compound & space group & system & theory & remark & result & measured \\
\hline
HgGeS & P3m1, trigonal & - & MS0 & - & E$_f$ -0.06 eV per atom & - \\
CuNa$_2$PS$_4$ & I$\bar{4}$, tetragonal & on the lattice of Ag2CuPS4 & DD-RSH-CAM & - & calculated band gap 4.54 eV & - \\
B$_2$NAs & P$\bar{4}$m2, tetragonal & -1.6% uniaxial strain along [001] & r²SCAN+rVV10 & - & cell volume per atom 9.4 Å^3/atom & - \\
rubidium scandium sulfide RbScS$_2$ & P$\bar{3}$m1, trigonal & - & HSE & - & calculated band gap 2.89 eV & - \\
γ′-gallium(II) selenide & R$\bar{3}$m, rhombohedral & - & HSE06+D3 & - & calculated minimum direct band gap 1.755 eV & GaSe (ε, P-6m2): smallest direct gap 2.03 eV (single crystal, optical absorption) \\
francium palladium sulfide FrPdS$_2$ & Cmcm, orthorhombic & - & GGA-PBEsol & - & lowest zone-center optical phonon frequency (negative if imaginary) 20.90 cm-1 & - \\
potassium sodium arsenide K$_2$NaAs & F$\bar{4}$3m, cubic & - & mBEEF & - & E$_f$ -0.40 eV per atom & - \\
ZnSr$_2$O$_2$Br$_2$ & C2/m, monoclinic & - & MACE-MPA-0 (machine-learned potential) & - & lowest zone-center optical phonon frequency (negative if imaginary) 51.53 cm-1 & - \\
strontium manganese fluoride SrMnF$_6$ & R$\bar{3}$m, rhombohedral & - & r²SCAN & - & net magnetization 0.38 μB/atom & - \\
RbAu2PSe4 & I222 & at 1.5 GPa & PET-OMat-S (machine-learned potential) & without LO-TO splitting & ω$_{max}$(Γ) 403 cm-1 & - \\
RbK4AuSb2 & R-3m & - & PBEsol+D3 & - & E$_f$ -0.48 eV per atom & - \\
Zn-In-Al compound ZnInAl & P4/nmm, tetragonal & - & r²SCAN & - & B$_0$ 62 GPa & - \\